DFT results

| Compound | Case | Functional | Remark | Result |
|---|---|---|---|---|
| amorphous phase of In-Ga-Zn-O with 3:1:2 cation stoichiometry | In atom (with a share of the trapped electrons; neighbours O at 2.13, 2.21, 2.28 and 2.43 Å; H at 2.22 Å; nearest metal In at 2.73 Å; 1.96 Å from the defect) at an O vacancy holding one H (charge -1; as H on metal; the missing O was bonded to 3 In and 1 Ga; nearest metals In at 2.0 Å, Ga at 2.1 Å, In at 2.2 Å, In at 2.2 Å and Zn at 3.3 Å) | r2SCAN | not checked against measurements; a learned potential made the glass; it may ionize in a larger cell; metals trap two of the electrons, and in HSE06 such forms are almost never as stable as charge +1; without the cell's charged background, about 0.2 eV higher per unit of positive charge; with the core hole its sign may differ | initial-state In 1s core-level shift (CLS) from the mean In binding energy in the defect-free film 0.19 eV; In 1s binding energy shift in the initial-state approximation, relative to the same atom without the defect -0.22 eV |
| step CH<sub>3</sub>CH<sub>2</sub>OH* → CH<sub>3</sub>CH<sub>2</sub>O* + H* on DMPD-precovered Ru(0001) (1.3 DMPD/nm²) | 1.59 nm² cell, dmpd: 2,4-dimethylpentadienyl | rev-vdW-DF2 | this method missed its lab check on clean surfaces' barriers; any barrier to entering the layer is left out | transition-state energy referenced to the vapour-phase reactant -0.10 eV |
| amorphous SiO<sub>2</sub> surface with 4.1 OH groups per nm² | band of the antisymmetric deformation of CH3 bonded to C (mixed with the scissor of CH2 bonded to C and N; 5 modes per cell) at the reacting site after the step O-H* + SiMe3(NEt2) → O-SiMe2(NEt2)* + CH4, 1.5 nm² cell | PBEsol | not checked against measurements; one small patch, and a learned potential made the glass; the product may have lower forms; rough, from few k-points | in-plane IR intensity per cell (x + y) 48 km/mol |
| macedonite (PTO) | Re-for-Ti substitution | DD-RSH-CAM | - | spectral width of the emission at T = 300 K (h⁺ capture, initial q = 0) 0.73 eV |